Calculated properties

Formula; Case; Functional; Remark; QCC C_Q for Zn-67 [MHz]
a-In–Ga–Zn–O with cation ratio In:Ga:Zn = 1:1:4; "Zn atom (bonded to 4 O; 3.54 Å from the defect) at an O vacancy (charge +2; the missing O was bonded to 2 In, 1 Ga and 1 Zn; nearest metals In at 1.9 Å, Zn at 2.0 Å, Ga at 2.4 Å, In at 2.6 Å and Zn at 3.2 Å)"; HSE06 on r²SCAN geometries; "such values missed their lab check; a learned potential made the glass"; -22.5
a-InGaZnO₄ at a low density of 5.53 g/cm³; "Zn atom (bonded to 4 O; 2.50 Å from the defect) at interstitial H (charge +1; as a hydroxyl; nearest metals Zn at 2.5 Å, Ga at 2.5 Å, Zn at 2.5 Å, Ga at 2.7 Å and Zn at 3.0 Å)"; HSE06 on r²SCAN geometries; "such values missed their lab check; a learned potential made the glass; the sign means little, as η is near 1"; 26.8